Calculated properties

LaGaO₃ [Imma, No. 74], -0.75% (010) biaxial strain
functional: PBEsol
maximum first-shell La–neighbour separation r_max: 2.496 Å
out-of-plane strain normal to (010): 0.728 %

La₂OSe₂ [P2₁/c, No. 14], +1.6% (001) biaxial strain
functional: PBEsol
maximum first-shell La–neighbour separation r_max: 2.458 Å
out-of-plane strain normal to (001): -1.279 %

La₄Y₂O₉ [C2/m, No. 12], -2.25% (001) biaxial strain
functional: r²SCAN
maximum first-shell La–neighbour separation r_max: 2.831 Å
out-of-plane strain normal to (001): 1.226 %

LaMnCo [Imma, No. 74], +1.5% (001) biaxial strain
functional: PBE
maximum first-shell La–neighbour separation r_max: 3.361 Å
out-of-plane strain normal to (001): -1.714 %

KLaTi₂O₆ [Amm2, No. 38], +0.5% (001) biaxial strain
functional: PBEsol
maximum first-shell La–neighbour separation r_max: 2.773 Å
out-of-plane strain normal to (001): -0.337 %

LaLuAl2O6 [Imm2]
functional: PBEsol
maximum first-shell La–neighbour separation r_max: 2.485 Å

CeLaZn₄ [Imm2, No. 44], -0.75% (001) biaxial strain
functional: PBEsol
maximum first-shell La–neighbour separation r_max: 3.874 Å
out-of-plane strain normal to (001): 1.163 %

LaSO [Cmce]
functional: PBEsol
maximum first-shell La–neighbour separation r_max: 2.402 Å

orthorhombic La₂TiO₅
functional: PBEsol
maximum first-shell La–neighbour separation r_max: 2.551 Å

La2Ti2O7 [Cmc21], -0.5% biaxial strain in the (010) plane
functional: PBEsol
maximum first-shell La–neighbour separation r_max: 3.027 Å
out-of-plane strain normal to (010): 0.408 %